Calculated properties

We ran r2SCAN+rVV10 on monoclinic Ba3Ag2As4 (C2/m) and found that its formation enthalpy is -0.9 eV atom⁻¹.

We ran r2SCAN meta-GGA on tetragonal YNi2GeP (I4mm) and found that its rigidity modulus is 74.5 GPa, its Young's modulus E is 190 GPa, its ν is 0.28, its density is 6.92 g cm⁻³, its hydrostatic bulk modulus is 142 GPa and its universal anisotropy factor AU is 0.26.

When monoclinic C14H14BrNO2 (Cc) is calculated with r2SCAN+rVV10, the N 2p orbital occupancy per atom is 3.4, the DOS-weighted average of E − E_VBM over occupied N 2p states is -5.31 eV, the Br 4p orbital occupancy per atom is 5.1 and the DOS-weighted average of E − E_VBM over occupied Br 4p states is -1.27 eV.

We ran r2SCAN+U+rVV10 on trigonal Rb3Cu2MnBr8 (P-3m1) and found that its mean Bader effective charge QB of Rb is 0.87 e, its mean Bader effective charge QB of Cu is 0.68 e, its mean Bader effective charge QB of Mn is 1.35 e and its mean Bader effective charge QB of Br is -0.66 e.

We ran r2SCAN+rVV10 on trigonal Li4InBr5 (P3m1) and found that its formation enthalpy is -1.5 eV atom⁻¹.

We ran r2SCAN+rVV10 on rhombohedral Na2SnGeCl6 (R3) and found that its mean atomic volume is 28 Å3/atom.

We ran r2SCAN meta-GGA on cubic LiEu2(CN2)I3 (Fd-3m) and found that its bulk-to-shear modulus ratio is 2.23, its longitudinal sound velocity is 3.30 km s⁻¹, its shear-wave speed cs is 1.75 km s⁻¹, its Debye sound velocity vD is 1.96 km s⁻¹, its TD is 201 K and its minimum lattice thermal conductivity is 0.45 W/(m K).

When La2Ga6Sn (P-3m1) is calculated with r2SCAN meta-GGA, the bulk modulus K is 68 GPa.

When LaNbO4 (Cmc21) is calculated with r2SCAN meta-GGA, the ⟨V_Bader⟩(La) is 18.4 Å³, the ⟨V_Bader⟩(Nb) is 9.0 Å³ and the ⟨V_Bader⟩(O) is 13.7 Å³.

We ran r2SCAN+U+rVV10 shifted to the HSE06 gap on orthorhombic CrVO2Br2 (Pmm2) and found that its refractive index along the a axis at 589 nm is 2.29, its refractive index at 589 nm for light polarized along b is 2.12 and its refractive index nc at 589 nm is 2.19.

We ran r2SCAN meta-GGA on rhombohedral FrIF6 (R-3) and found that its ab-plane hole mass is 9.3 m_e and its hole effective mass along [001] is 23 m_e.

We ran r2SCAN meta-GGA on Sr2Rh4Ga3Sn (P-4m2) and found that its reflectivity at 450 nm is 54 %, its reflectivity at 550 nm is 60 %, its reflectivity at 633 nm is 59 % and its reflectivity at 650 nm is 59 %.